Simulation summary

compound; space group; theory; result
Mg7Sc3N2; #164; r2SCAN; "electrical resistivity due to phonon scattering at 300 K in the direction of highest conductivity, calculated with r²SCAN 10.49 micro-ohm cm; ratio of the largest to the smallest principal resistivity calculated with r2SCAN 7.77; ρ_ph(77 K) from Ziman's formula with r2SCAN 1.48 micro-ohm cm; temperature coefficient of the phonon-limited resistivity at 300 K in r2SCAN 0.406 % per K; Drude momentum relaxation time at T = 300 K calculated with r²SCAN 19.9 fs; plasma energy ħω_p (r2SCAN) 4.07 eV"
HfBeBC; P-3m1; r2SCAN; "electrical resistivity due to phonon scattering at 300 K in the direction of highest conductivity, calculated with r²SCAN 25.97 micro-ohm cm; ratio of the largest to the smallest principal resistivity calculated with r2SCAN 1.15; ρ_ph(77 K) from Ziman's formula with r2SCAN 2.23 micro-ohm cm; phonon-limited TCR at 300 K 0.510 % per K; Drude momentum relaxation time at T = 300 K calculated with r²SCAN 11.4 fs; plasma energy ħω_p (r2SCAN) 3.98 eV"
AlB2-type vanadium diboride; #191; r2SCAN; "electrical resistivity due to phonon scattering at 300 K in the direction of highest conductivity, calculated with r²SCAN 6.42 micro-ohm cm; ratio of the largest to the smallest principal resistivity calculated with r2SCAN 1.43; ρ_ph(77 K) from Ziman's formula with r2SCAN 0.31 micro-ohm cm; phonon-limited TCR at 300 K 0.494 % per K; Drude momentum relaxation time at T = 300 K calculated with r²SCAN 16.0 fs; plasma energy ħω_p (r2SCAN) 6.16 eV"
Ta5B12; #166; r2SCAN; "electrical resistivity due to phonon scattering at 300 K in the direction of highest conductivity, calculated with r²SCAN 12.30 micro-ohm cm; ratio of the largest to the smallest principal resistivity calculated with r2SCAN 1.40; ρ_ph(77 K) from Ziman's formula with r2SCAN 1.22 micro-ohm cm; temperature coefficient of the phonon-limited resistivity at 300 K in r2SCAN 0.478 % per K; Drude momentum relaxation time at T = 300 K calculated with r²SCAN 24.9 fs; plasma energy ħω_p (r2SCAN) 3.80 eV"
ordered Hf0.5Ti0.5B2; #71; r2SCAN; "electrical resistivity due to phonon scattering at 300 K in the direction of highest conductivity, calculated with r²SCAN 5.66 micro-ohm cm; ratio of the largest to the smallest principal resistivity calculated with r2SCAN 1.22; ρ_ph(77 K) from Ziman's formula with r2SCAN 0.29 micro-ohm cm; temperature coefficient of the phonon-limited resistivity at 300 K in r2SCAN 0.513 % per K; Drude momentum relaxation time at T = 300 K calculated with r²SCAN 47.3 fs; plasma energy ħω_p (r2SCAN) 4.14 eV"
Ti5CN4; #87; r2SCAN; "electrical resistivity due to phonon scattering at 300 K in the direction of highest conductivity, calculated with r²SCAN 15.37 micro-ohm cm; ratio of the largest to the smallest principal resistivity calculated with r2SCAN 1.20; ρ_ph(77 K) from Ziman's formula with r2SCAN 1.03 micro-ohm cm; temperature coefficient of the phonon-limited resistivity at 300 K in r2SCAN 0.462 % per K; Drude momentum relaxation time at T = 300 K calculated with r²SCAN 6.9 fs; plasma energy ħω_p (r2SCAN) 6.41 eV"
ReTi6N4; #139; r2SCAN; "electrical resistivity due to phonon scattering at 300 K in the direction of highest conductivity, calculated with r²SCAN 23.14 micro-ohm cm; ratio of the largest to the smallest principal resistivity calculated with r2SCAN 3.58; ρ_ph(77 K) from Ziman's formula with r2SCAN 2.29 micro-ohm cm; temperature coefficient of the phonon-limited resistivity at 300 K in r2SCAN 0.435 % per K; Drude momentum relaxation time at T = 300 K calculated with r²SCAN 8.4 fs; plasma energy ħω_p (r2SCAN) 4.37 eV"
Au4Pt; #87; r2SCAN; "electrical resistivity due to phonon scattering at 300 K in the direction of highest conductivity, calculated with r²SCAN 2.79 micro-ohm cm; ratio of the largest to the smallest principal resistivity calculated with r2SCAN 1.04; ρ_ph(77 K) from Ziman's formula with r2SCAN 0.60 micro-ohm cm; temperature coefficient of the phonon-limited resistivity at 300 K in r2SCAN 0.343 % per K; Drude momentum relaxation time at T = 300 K calculated with r²SCAN 32.0 fs; plasma energy ħω_p (r2SCAN) 7.36 eV"